Simulation summary

Task: estimate the DFT (r2SCAN) result for Fe2 Mg1 Mn1 N1 in #123 (remark: doubtful: it relaxed to a cell whose proportions differ from the given one's by over 8%).
Answer: longitudinal speed of sound in a polycrystal 6.447 km/s, transverse speed of sound in a polycrystal 3.299 km/s and elastic Debye temperature 479.9 K

Q: What does DFT-PBEsol give for Cd3 Mg3 S1 Se5 in #156?
A: The elastic constant C13 is 37.29 GPa, the elastic constant C33 is 77.34 GPa, the elastic constant C44 is 13.15 GPa, the Poisson's ratio (Hill average) is 0.367, the longitudinal speed of sound in a polycrystal is 4.033 km/s and the transverse speed of sound in a polycrystal is 1.850 km/s.